{"formula": "Ti2CuAl5", "sg": "Cmmm, no. 65", "xc": "mBEEF", "near-Fermi-level density of states (DOS, window half-width ≈ 0.2 eV) [states/eV per atom]": 0.324}
{"formula": "AgNi3Al4", "sg": "Cmmm", "xc": "GGA-PBEsol", "near-Fermi-level density of states (DOS, window half-width ≈ 0.2 eV) [states/eV per atom]": 0.328, "G_VRH [GPa]": 58.56, "Hill-averaged Young's modulus [GPa]": 156.0, "νH": 0.332, "vL (polycrystal) [km s⁻¹]": 6.038, "transverse sound velocity vt of the polycrystalline aggregate [km s⁻¹]": 3.026}
{"formula": "Rh3Sn", "sg": "Pm-3m, no. 221", "xc": "vdW-DF3-opt2", "near-Fermi-level density of states (DOS, window half-width ≈ 0.2 eV) [states/eV per atom]": 1.072, "mean Fermi speed [10⁵ m/s]": 3.185}
{"formula": "LaTiAs2", "sg": "R-3m", "xc": "optB88-vdW", "near-Fermi-level density of states (DOS, window half-width ≈ 0.2 eV) [states/eV per atom]": 0.685, "mean Fermi speed [10⁵ m/s]": 3.301}
{"formula": "L12 titanium trialuminide", "xc": "HSE", "near-Fermi-level density of states (DOS, window half-width ≈ 0.2 eV) [states/eV per atom]": 0.492, "mean Fermi speed [10⁵ m/s]": 5.861}
{"formula": "PuCl3 (plutonium(III) chloride)", "sg": "P6_3/m, no. 176", "xc": "BLYP+U", "remark": "doubtful", "near-Fermi-level density of states (DOS, window half-width ≈ 0.2 eV) [states/eV per atom]": 1.127, "spin polarization near EF [%]": 100}
{"formula": "La3AuGa2", "sg": "P4/mmm, no. 123", "case": "(001) biaxial strain, ε = -1.5%", "xc": "optPBE-vdW", "near-Fermi-level density of states (DOS, window half-width ≈ 0.2 eV) [states/eV per atom]": 0.991, "strain energy [meV per atom]": 1.418, "average in-plane stress (tensile positive) [GPa]": -0.376}
{"formula": "Cu2InMnSe4", "sg": "I-42m, no. 121", "xc": "HSE", "near-Fermi-level density of states (DOS, window half-width ≈ 0.2 eV) [states/eV per atom]": 0.329, "spin polarization near EF [%]": 98.93, "highest spin moment of any atom [μB]": 4.434}
{"formula": "Zr2Ru3Si", "sg": "R-3m, no. 166", "xc": "DFT-LDA", "near-Fermi-level density of states (DOS, window half-width ≈ 0.2 eV) [states/eV per atom]": 0.983}
{"formula": "Ta2PtPd", "sg": "Cmmm, no. 65", "case": "(001)-plane biaxial strain: +1.5%, cell clamped out of plane", "xc": "GGA-PBEsol", "near-Fermi-level density of states (DOS, window half-width ≈ 0.2 eV) [states/eV per atom]": 0.649, "mean Fermi speed [10⁵ m/s]": 5.377, "average in-plane stress (tensile positive) [GPa]": 8.437}
{"formula": "TiAgAl3", "sg": "P3m1", "case": "on the lattice of TiCuAl3", "xc": "optB86b-vdW", "near-Fermi-level density of states (DOS, window half-width ≈ 0.2 eV) [states/eV per atom]": 0.587}
{"formula": "PbGe3Si", "sg": "Imm2, no. 44", "case": "[010] axis strained uniaxially by -1.5%", "xc": "r2SCAN+SOC", "near-Fermi-level density of states (DOS, window half-width ≈ 0.2 eV) [states/eV per atom]": 0.068}
{"formula": "WVN", "sg": "P2/m, no. 10", "xc": "r2SCAN+SOC", "near-Fermi-level density of states (DOS, window half-width ≈ 0.2 eV) [states/eV per atom]": 0.478}
{"formula": "TiIrCuAl", "sg": "F-43m, no. 216", "xc": "AM05", "near-Fermi-level density of states (DOS, window half-width ≈ 0.2 eV) [states/eV per atom]": 0.841, "mean Fermi speed [10⁵ m/s]": 2.707}
{"formula": "ordered SnSSe0.5Te0.5", "sg": "P3m1, no. 156", "case": "[1-100] axis strained uniaxially by -1%", "xc": "HSE06+D3(BJ)", "near-Fermi-level density of states (DOS, window half-width ≈ 0.2 eV) [states/eV per atom]": 0.129, "strain energy [meV per atom]": 0.604, "tension-positive uniaxial stress [GPa]": -0.707}
{"formula": "hexagonal close-packed elemental ruthenium", "xc": "N12", "near-Fermi-level density of states (DOS, window half-width ≈ 0.2 eV) [states/eV per atom]": 0.835, "mean Fermi speed [10⁵ m/s]": 6.311}